DFT results

compound; space group; system; functional; remark; result
GaN; -; F(i)-Li(Ga), net spin moment: 1 μB for charge -2, 0 μB for charge -3; DD-r2SCAN + one-dimensional multiphonon theory with HSE06 coupling; "the pair isn't bound at some charges; from an extrapolated curve; other routes probably dominate; such values missed their lab check badly, and real capture can be far faster"; direct MPE hole capture cross section at 300 K (initial charge -3) 2.6e-21 cm²
rutile (TiO2); -; Tc(Ti) defect, net spin moment: 1 μB for charge +2, 2 μB for charge +1; r2SCAN + one-dimensional multiphonon theory with HSE06 coupling; "depends on the cell's size; the host also self-traps holes; from an extrapolated curve; depends on where the coupling is taken; such values missed their lab check badly, and real capture can be far faster"; direct MPE hole capture cross section at 300 K (initial charge +1) 2.1e-15 cm²
alpha-Al2O3; R-3c; Mg(Al) defect, net spin moment: 2 μB for charge +1, 1 μB for charge 0; HISS + one-dimensional multiphonon theory with HSE06 coupling; such values missed their lab check badly, and real capture can be far faster; direct MPE hole capture cross section at 300 K (initial charge 0) 6.7e-17 cm²
beta-Ga2O3; -; P(O) defect, oxygen site having 3 gallium neighbours, mean distance 1.91 Å, excess of spin-up over spin-down worth 0 μB at charge +3 and 1 μB at charge +2, charge +3 relaxed to a metastable form; HISS + one-dimensional multiphonon theory with HSE06 coupling; "it has rearranged away from the named sites; one charge is never the lowest (negative U); one vibration describes it poorly; from an extrapolated curve; near or past the s-wave limit, so it only shows fast capture; such values missed their lab check badly, and real capture can be far faster"; electron capture cross-section σn at 300 K via direct multiphonon emission, defect charge q = +3 before capture 1.6e-13 cm²
4H-SiC; P63mc; F on C's site next to a vacancy of C, on the quasi-cubic site of C and the quasi-cubic site of C, net spin 1 μB at charge +2 and 0 μB at charge +1, in a metastable form at charge +1; HISS + one-dimensional multiphonon theory with HSE06 coupling; such values missed their lab check badly, and real capture can be far faster; direct MPE hole capture cross section at 300 K (initial charge +1) 2.1e-22 cm²
alpha-quartz SiO2; P3221; vacancy of O next to a vacancy of O, net spin 0 μB at charge 0 and 1 μB at charge -1, in a metastable form at charge 0; DD-r2SCAN + one-dimensional multiphonon theory with HSE06 coupling; such values missed their lab check badly, and real capture can be far faster; electron capture cross-section σn at 300 K via direct multiphonon emission, defect charge q = 0 before capture 1.2e-14 cm²